DFT results

HSE06 hybrid DFT predicts that a Mg<sub>Ga</sub> center (site 4 of 4) in Al<sub>2</sub>Ga<sub>4</sub>PSb<sub>5</sub> (P3m1) (1 in 12) (remark: doubtful: it includes the strain energy of another functional's geometry) has a substitution energy of 0.42 eV.